DFT results

| compound | symmetry | system | functional | calculated band gap [eV] |
|---|---|---|---|---|
| GaAlO$_{3}$ | - | (100) film, ca. 12 Å thick, in the ordered crystal's own setting, outermost Al sites occupied by In | revPBE | 2.39 |
| AlTaO4 | Pbcn | (010) surface, 11.4 Å film | PBE0@PBE | 6.00 |